DFT results

| compound | space group | case | theory | remark | result |
|---|---|---|---|---|---|
| Pd2Si | P-62m | dissolved Fe, rich limits set by the pure elements or spontaneous vacancies, ignoring other compounds | r2SCAN | not checked against measurements; this route is in doubt | equilibrium activation energy of diffusion as an interstitial, from its most stable site (Pd-rich) 2.99 eV; equilibrium activation energy of diffusion as an interstitial, from its most stable site (Si-rich) 2.64 eV |
| zirconium carbide | Fm$\bar{3}$m | dissolved W, element-rich limits at μ$_{i}$ = μ$_{i}$(pure element) or where a vacancy formation energy reaches zero, other compounds neglected | optB86b-vdW on r2SCAN geometries | not checked against measurements | equilibrium activation energy of diffusion as an interstitial, from its most stable site (Zr-rich) 8.97 eV; equilibrium activation energy of diffusion as an interstitial, from its most stable site (C-rich) 10.16 eV |